Simulation summary

Q: What does DFT (LDA) give for a Na-on-Sr substitution in Ba2SrTaO6 in No. 14 (1 in 4) (remark: doubtful: it includes the strain energy of another functional's geometry)?
A: The substitution energy is 4.54 eV.

Task: estimate the DFT-PBEsol result for a Pd-on-Hf substitution in B1 HfN (1 in 16) (remark: doubtful).
Answer: substitution energy 4.41 eV

Q: What does r2SCAN+D3(BJ) give for Ti7C3N4 in No. 166?
A: The density of states within about 0.4 eV of the Fermi level is 0.314 states/eV per atom.

Q: What does HSE12s give for B2 RuAl in No. 221?
A: The density of states within about 0.4 eV of the Fermi level is 0.562 states/eV per atom.

Task: estimate the DFT-PBEsol result for a Te-on-Br substitution (site 4 of 5) in Y6NiBr10 in No. 2 (1 in 20).
Answer: substitution energy 1.74 eV

Q: What does DFT-r2SCAN give for the MoMnIrSi(110) surface in No. 216 (4.2 Å film) (remark: doubtful)?
A: The mean distance to the nearest neighbour is 2.546 Å, the distance between the film's outermost nuclei is 2.609 Å and the shortest distance between two atoms is 2.486 Å.

Task: estimate the DFT-r2SCAN result for the NiAlP(110) surface in No. 216 (7.7 Å film).
Answer: mean distance to the nearest neighbour 2.320 Å, distance between the film's outermost nuclei 5.881 Å and shortest distance between two atoms 2.260 Å

Task: estimate the DFT-PBEsol result for Pb2CdSe2Te in No. 164.
Answer: lowest optical phonon at the zone centre (negative if imaginary) 51.76 cm⁻¹

Task: estimate the DFT-r2SCAN result for a Sb-on-Ge substitution in SrLaAuGe in No. 216 (1 in 8).
Answer: lattice constant a 7.614 Å, mean distance from the doped site to its 8 nearest neighbours 3.371 Å and change in volume per atom 1.199 %

Q: What does DFT-r2SCAN give for a P-on-Sb substitution in Ba6PtSb2 in No. 157 (1 in 6)?
A: The density of states within about 0.4 eV of the Fermi level is 0.857 states/eV per atom.

Task: estimate the r2SCAN+D3(BJ)+SOC result for neutral Te on the Sb site (site 3 of 3) in Sb3AsTe3 in No. 12 (42-atom cell).
Answer: density of states within about 0.4 eV of the Fermi level 0.226 states/eV per atom

Task: estimate the SOGGA result for the (001) surface of In2ZrCl6 in C2/m (22.9 Å film) (remark: doubtful: it includes the strain energy of another functional's geometry).
Answer: surface energy 0.02 J/m2

Task: estimate the DFT-PBEsol result for TmPt3 in No. 221.
Answer: density of states within about 0.2 eV of the Fermi level 2.626 states/eV per atom, mean Fermi velocity 1.312 10⁵ m/s, spin polarisation near the Fermi level -73.49 % and largest spin moment on one atom 1.670 μB

Q: What does DFT-r2SCAN give for a Mn-on-In substitution in Cu3Au-type Ni3In (1 in 8) (remark: doubtful)?
A: The substitution energy is -0.43 eV.

Q: What does HSE12s give for a Cu-on-Zr substitution in reidite (ZrSiO4) in No. 88 (1 in 8) (remark: doubtful: the cell isn't fully relaxed)?
A: The calculated widest gap near the Fermi level is 3.361 eV, the calculated gap between filled and empty levels is 0.872 eV, the net spin moment of the cell is 3 μB and the largest spin moment on one atom is 1.206 μB.
Measurements on undoped ZrSiO4 (amorphous) find a band gap of 6.0 eV.

Q: What does DFT-PBEsol give for Ti5NiSb3 in No. 193?
A: The density of states within about 0.4 eV of the Fermi level is 0.791 states/eV per atom.

Q: What does DFT-r2SCAN give for an Au-on-Ru substitution in Hf2MoRu in No. 123 (1 in 8)?
A: The lattice constant a is 3.265 Å, the lattice constant c is 6.614 Å, the mean distance from the doped site to its 8 nearest neighbours is 2.877 Å and the change in volume per atom is 0.831 %.

Q: What does DFT-HSE06 give for an Au-on-Zn substitution in ordered CaMg1.5Zn0.5 in No. 166 (1 in 4)?
A: The substitution energy is -1.09 eV.

Task: estimate the MS1 result for Mg2V2O7 in No. 12.
Answer: hole mass (harmonic mean over directions) 2.467 m_e

Task: estimate the DFT-HSE06 result for the Cd6SSe5(010) surface in No. 65 (16.8 Å film).
Answer: calculated smallest direct gap 1.298 eV

Task: estimate the DFT-HSE06 result for a neutral Ta vacancy in TaMoIr2 in P4/mmm (32-atom cell, from the pure elements) (remark: doubtful: it includes the strain energy of another functional's geometry).
Answer: formation energy 5.40 eV

Q: What does DFT-HSE06 give for a Zn-on-Li substitution in CsLiHgTe2 in No. 119 (1 in 5) (remark: doubtful: it includes the strain energy of another functional's geometry)?
A: The substitution energy is 2.08 eV.

Q: What does HSE03 give for a (001)-oriented film of TaPt2 (about 8 Å thick ({11-20} on the underlying hexagonal axes), with V for the outermost Ta) (remark: doubtful: this k-mesh is coarse for a metal)?
A: The work function is 4.28 eV.

Q: What does TPSS give for the (010) surface of In2AlAs2Sb in Cm (10.8 Å film)?
A: The ionization potential is 4.86 eV.